{"formula": "Al3 Au1 Zr2", "sg": "No. 166", "xc": "DFT (LDA)", "remark": "doubtful: it includes the strain energy of another functional's geometry", "formation energy from the elements [eV per atom]": -0.7}
{"formula": "δ-Ni2Al3", "sg": "P-3m1", "measured": "formation enthalpy -282.4 kJ/mol (hexagonal, 298 K)", "xc": "DFT-r2SCAN", "formation energy from the elements [eV per atom]": -0.6}
{"formula": "ordered In0.5Al0.5Sb", "sg": "No. 160", "case": "+0.8% uniaxial deformation along [11-20]", "xc": "HSEsol", "computed VBM–CBM gap [eV]": 0.9}
{"formula": "Hg2 Pb3 S1 Se4", "sg": "No. 160", "case": "constrained to the Cd3Hg2SSe4 lattice", "xc": "PET-OMAD-S (machine-learned potential)", "remark": "without LO-TO splitting", "highest Γ-point phonon frequency [cm⁻¹]": 257}
{"formula": "Cd1 Cu2 Se2 Si1 Te2", "sg": "No. 5", "xc": "HISS", "directionally averaged hole effective mass (harmonic mean) [m0]": 0.283, "VRH shear modulus G [GPa]": 26.22, "isotropic Young's modulus in the Voigt–Reuss–Hill (VRH) scheme [GPa]": 68.43, "max. Γ phonon freq. (computed cell) [cm⁻¹]": 418.1, "Poisson's ratio (Voigt–Reuss–Hill average)": 0.305, "speed of sound (longitudinal, polycrystalline) [km s⁻¹]": 4.075}
{"formula": "C1 O1 Te1", "sg": "No. 160", "xc": "rev-vdW-DF2", "remark": "doubtful: two programs disagree under rev-vdW-DF2", "volume per atom [Å³ per atom]": 27}
{"formula": "Be1 Se2 Te1 Zn2", "sg": "No. 156", "xc": "DFT-PBEsol", "volume per atom [Å³ per atom]": 22}
{"formula": "Hf1 Ni2 Si2", "sg": "No. 139", "xc": "MS-PBEl", "formation energy from the elements [eV per atom]": -0.7}
{"formula": "Co1 Ni1 Ru1 W1", "sg": "No. 47", "xc": "WC", "density of electronic states g(E) within roughly 0.2 eV on either side of the Fermi level [states/eV per atom]": 0.685, "average vF [10⁵ m/s]": 2.847, "spin polarisation in the vicinity of the Fermi level [%]": -28.64, "max. atomic spin moment ms [Bohr magnetons]": 0.584}
{"formula": "ScZnGaAl", "sg": "Pmmm", "xc": "DFT-PBEsol", "volume per atom [Å³ per atom]": 16}
{"formula": "C1 La2", "sg": "No. 123", "xc": "SevenNet-0 (machine-learned potential)", "frequency of the lowest Γ-point optical mode (negative values denote imaginary frequencies) [cm⁻¹]": 44.62}
{"formula": "La1 Pt1 Sn1", "sg": "No. 187", "case": "ε_biax = -3.6% in the (11-20) plane", "xc": "HSEsol", "remark": "doubtful", "elastic strain energy [meV per atom]": 22.50}
{"formula": "I6 Mg1 Pb2", "sg": "No. 12", "case": "+3% uniaxial deformation along [010]", "xc": "optB88-vdW", "elastic strain energy [meV per atom]": 2.558, "uniaxial stress (+ tensile, − compressive) [GPa]": 0.651}
{"formula": "Au1 Sb1 Sr1", "sg": "No. 187", "xc": "DFT-PBEsol", "remark": "without LO-TO splitting", "highest Γ-point phonon frequency [cm⁻¹]": 163}
{"formula": "ScCo2B2", "sg": "Fddd", "xc": "WC", "computed VBM–CBM gap [eV]": 0.0}
{"formula": "Pt1 Se8 Sn1 Ti2", "sg": "No. 10", "xc": "r2SCAN+D3(BJ)", "density ρ [g/cc]": 6.274, "⟨dNN⟩ [Å]": 2.564, "length of lattice vector a [Å]": 6.384, "b-axis lattice constant [Å]": 3.661, "lattice parameter c [Å]": 11.79, "cell angle beta (conventional cell) [degrees]": 90.39}